Calculated properties

Within ωB97X-D3(BJ), the gas-phase protolysis MoOCl4 + PH3 → MoO(PH2)Cl3 + HCl is found to have an interatomic distance R(Mo-P) of the newly created bond in the first product of 2.48 Å, a Mayer bond order of the first product's new molybdenum–phosphorus bond of 1.02, a first product's Hirshfeld charge on molybdenum of 0.73 e, a d(H–Cl) of the new bond in the second product of 1.28 Å and a MBO(H–Cl) for the new bond in the second product of 0.99.